{"compound": "Zr4GaSb", "space_group": "P4/mcc", "system": "neutral H interstitial, 24-atom cell", "method": "DFT (r2SCAN)", "D(E) averaged from about 0.4 eV below to about 0.4 eV above E_F [states/eV per atom]": 0.568}
{"compound": "MnNiAl2", "space_group": "P4/mmm", "method": "PBEsol+DMFT", "largest lasting magnetic moment of any d shell in the paramagnetic regime [μB]": 2.161, "maximum short-time (τ = 0) d-shell moment [μB]": 2.693}
{"compound": "wurtzite-derived Zn2PN3", "system": "Se-on-P substitution (Se_P), 1 out of 6", "method": "DFT (r2SCAN)", "ΔE_sub [eV]": 6.2}
{"compound": "CaYO2Cl", "space_group": "C2/m", "system": "(010) surface, 5.9 Å film", "method": "DFT-PBEsol", "electron affinity χ [eV]": 1.6}